Computed values

crystal & space group & method & result \\
\hline
Bi$_2$Ca$_4$O$_9$ & P$\bar{3}$c1 & a calculation of effective masses (r²SCAN on HSE06's structure, without spin-orbit coupling) & abs(E$_c$↑ − E$_c$↓) 0.00 eV; energy of the next band above the CBM at the same k-point, relative to the CBM 0.63 eV; minimum splitting between the top two valence bands near the VBM 0.00 eV; hole effective mass in the lightest direction 2.66 m_e; largest principal effective mass of holes 5.03 m_e; abs(E$_v$↑ − E$_v$↓) 0.00 eV \\
Ti$_4$CaO$_9$ & P4/n & r²SCAN+rVV10 & incompressibility 42 GPa \\
BaErAl3SiO3N4 & P63mc & r²SCANh & ε(0) 12.5 \\
Ni$_4$Zr$_3$As$_4$ & Pm & DFT (r2SCAN) & net spin moment 0.00 Bohr magnetons per atom \\
Sc$_5$SeS$_4$ & R$\bar{3}$m & DFT (r2SCAN) & shear modulus G 55 GPa; E 139 GPa \\
CsAs3O8 & P-3 & hybrid DFT (HSE06) & computed band-gap energy 4.73 eV \\
Rb2CuTaTe4 & Fddd & r²SCAN+rVV10 & ΔE$_f$ -0.74 eV per atom \\
Tl$_2$SiSe$_3$(1$\bar{1}$1) surface & P$\bar{1}$ & DFT (r2SCAN) & surface formation energy 0.13 J/m² \\